Calculated properties

β-trisilicon tetranitride (P6_3/m, hexagonal), Os incorporated on the Si sublattice, net spin moment: 1 μB for charge -1, 0 μB for charge -2, metastable defect configuration for charge -1
functional: HISS
remark: one charge is never the lowest (negative U); the spin is unsure; such values missed their lab check
vertical photoluminescence energy for electron capture at charge -1: 3.35 eV
vertical optical transition energy for electron ionization at q = -2: 5.06 eV
photon energy of vertical emission on hole capture at charge -2, if radiative: 1.57 eV
optical ionization energy (vertical) for hole detrapping from charge -1: 3.27 eV

quartz (silicon(IV) oxide) (P3_221, trigonal), N interstitial, total spin moment of 0 μB in the +1 charge state and 1 μB in the 0 charge state
functional: HSE06 hybrid DFT
remark: such energies were too low in their lab check
vertical photoluminescence energy for electron capture at charge +1: 3.89 eV
vertical optical transition energy for electron ionization at q = 0: 7.05 eV
photon energy of vertical emission on hole capture at charge 0, if radiative: 0.77 eV
optical ionization energy (vertical) for hole detrapping from charge +1: 3.94 eV

monoclinic HfO2 (P21/c), Re on Hf's site, net spin 2 μB at charge +1 and 3 μB at charge 0
functional: HSE06 hybrid DFT
remark: a lower electronic state was found; such energies were too low in their lab check
vertical photoluminescence energy for electron capture at charge +1: 1.08 eV
vertical optical transition energy for electron ionization at q = 0: 4.20 eV

β-gallia, Ga vacancy, Ga site, CN = 4 (O), d_avg = 1.84 Å, M = 1 μB (q = -2), 0 μB (q = -3), metastable at q = -3
functional: DD-r2SCAN
remark: one charge is never the lowest (negative U); an unsure charge correction; such values missed their lab check
vertical photoluminescence energy for electron capture at charge -2: 0.95 eV
vertical optical transition energy for electron ionization at q = -3: 3.67 eV

B4 zinc monoxide, Pd incorporated on the Zn sublattice, total spin moment of 2 μB in the +2 charge state and 3 μB in the +1 charge state
functional: HISS
remark: a lower electronic state was found; such values missed their lab check
vertical photoluminescence energy for electron capture at charge +2: 1.40 eV
optical ionization energy (vertical) for hole detrapping from charge +2: 2.06 eV

4H-carborundum (P6_3mc, hexagonal), Sc incorporated on the Si sublattice, at the k site of Si, total magnetic moment 1 μ_B for q = 0 and 0 μ_B for q = -1
functional: r2SCAN meta-GGA
remark: such energies were too low in their lab check
vertical photoluminescence energy for electron capture at charge 0: 2.07 eV
vertical optical transition energy for electron ionization at q = -1: 2.54 eV
photon energy of vertical emission on hole capture at charge -1, if radiative: 0.06 eV
optical ionization energy (vertical) for hole detrapping from charge 0: 0.53 eV

diamond cubic elemental silicon (Fd-3m, cubic), Zn interstitial, total spin moment of 0 μB in the +2 charge state and 1 μB in the +1 charge state
functional: HISS
remark: such values missed their lab check
vertical photoluminescence energy for electron capture at charge +2: 0.88 eV
vertical optical transition energy for electron ionization at q = +1: 0.90 eV
photon energy of vertical emission on hole capture at charge +1, if radiative: 0.51 eV
optical ionization energy (vertical) for hole detrapping from charge +2: 0.54 eV

α-aluminium oxide, P incorporated on the O sublattice, net spin moment: 0 μB for charge +3, 1 μB for charge +2, metastable defect configuration for charge +2
functional: DD-r2SCAN
remark: it has rearranged away from the named sites; one charge is never the lowest (negative U); such values missed their lab check
vertical photoluminescence energy for electron capture at charge +3: 2.39 eV
vertical optical transition energy for electron ionization at q = +2: 6.00 eV
photon energy of vertical emission on hole capture at charge +2, if radiative: 4.15 eV
optical ionization energy (vertical) for hole detrapping from charge +3: 7.76 eV

diamond-cubic germanium (Fd-3m, cubic), substitutional Ag, total spin moment of 1 μB in the 0 charge state and 2 μB in the -1 charge state
functional: DD-r2SCAN
remark: the spin is unsure; such values missed their lab check
vertical photoluminescence energy for electron capture at charge 0: 0.41 eV
vertical optical transition energy for electron ionization at q = -1: 0.51 eV
photon energy of vertical emission on hole capture at charge -1, if radiative: 0.20 eV
optical ionization energy (vertical) for hole detrapping from charge 0: 0.29 eV

m-zirconium oxide, Os incorporated on the Zr sublattice, total spin moment of 1 μB in the -1 charge state and 0 μB in the -2 charge state
functional: r2SCAN meta-GGA
remark: the host also self-traps holes; such energies were too low in their lab check
photon energy of vertical emission on hole capture at charge -2, if radiative: 2.62 eV

hexagonal gallium mononitride, Ag incorporated on the Ga sublattice, net spin moment: 1 μB for charge -1, 0 μB for charge -2, metastable defect configuration for charge -1
functional: HSE06 hybrid DFT
remark: such energies were too low in their lab check
vertical photoluminescence energy for electron capture at charge -1: 0.88 eV
vertical optical transition energy for electron ionization at q = -2: 1.79 eV
photon energy of vertical emission on hole capture at charge -2, if radiative: 1.42 eV
optical ionization energy (vertical) for hole detrapping from charge -1: 2.33 eV

bixbyite In2O3 (Ia-3), Cr on In's site, on the In site with 6 O neighbours at a mean 2.19 Å, net spin 2 μB at charge +1 and 3 μB at charge 0, in a metastable form at charge 0
functional: HSE06 hybrid DFT
remark: the host also self-traps holes; such energies were too low in their lab check
photon energy of vertical emission on hole capture at charge 0, if radiative: 0.51 eV

zinc-blende SiGe, Nb incorporated on the Si sublattice, ordered alloy, total magnetic moment 1 μB for q = 0 and 2 μB for q = -1
functional: HSE06 hybrid DFT
remark: such energies were too low in their lab check
vertical photoluminescence energy for electron capture at charge 0: 0.61 eV
vertical optical transition energy for electron ionization at q = -1: 0.67 eV
photon energy of vertical emission on hole capture at charge -1, if radiative: 0.42 eV
optical ionization energy (vertical) for hole detrapping from charge 0: 0.48 eV

indium gallium zinc oxide (InGaZnO4) (P2/m, monoclinic), Ga vacancy, ordered-cation model, N↑ − N↓ equivalent to 1 μB at q = -2 and 0 μB at q = -3
functional: HISS
remark: one charge is never the lowest (negative U); the same atoms are lower as another defect; such values missed their lab check
vertical photoluminescence energy for electron capture at charge -2: 0.34 eV
vertical optical transition energy for electron ionization at q = -3: 3.11 eV
photon energy of vertical emission on hole capture at charge -3, if radiative: 0.93 eV
optical ionization energy (vertical) for hole detrapping from charge -2: 3.70 eV